r2SCAN gives monoclinic BeB6C in C2/m a modulus of rigidity of 168 GPa and a modulus of elasticity in tension of 409 GPa. r2SCAN predicts that orthorhombic Li2Ba3Fe4As6 in Fmmm has a modulus of rigidity of 29 GPa and a modulus of elasticity in tension of 73 GPa. r2SCAN gives orthorhombic Ba2Hf2Ge3O12 in P212121 a modulus of rigidity of 41 GPa and a modulus of elasticity in tension of 102 GPa. r2SCAN predicts that KInSnP2 in R3m has a modulus of rigidity of 21 GPa and a modulus of elasticity in tension of 53 GPa. r2SCAN predicts that AgAl3 in Pm-3m has a modulus of rigidity of 27 GPa and a modulus of elasticity in tension of 74 GPa. r2SCAN+rVV10 predicts that monoclinic K3AgAl4O8 in P21/c has a modulus of rigidity of 44 GPa and a modulus of elasticity in tension of 112 GPa. r2SCAN gives orthorhombic Ba2WO5 in Cmc21 a modulus of rigidity of 23 GPa and a modulus of elasticity in tension of 61 GPa. r2SCAN predicts that orthorhombic Hf2ZrO6 in Imma has a modulus of rigidity of 45 GPa and a modulus of elasticity in tension of 125 GPa. r2SCAN predicts that cubic Sr3NdO4 in Pm-3m has a modulus of rigidity of 66 GPa and a modulus of elasticity in tension of 165 GPa. r2SCAN+rVV10 predicts that monoclinic Cs2TlP7 in Cm has a modulus of rigidity of 6 GPa and a modulus of elasticity in tension of 16 GPa. r2SCAN predicts that orthorhombic Be4GaO4N in Imm2 has a modulus of rigidity of 133 GPa and a modulus of elasticity in tension of 329 GPa. r2SCAN gives cubic MgHf3N in Pm-3m a modulus of rigidity of 67 GPa and a modulus of elasticity in tension of 174 GPa.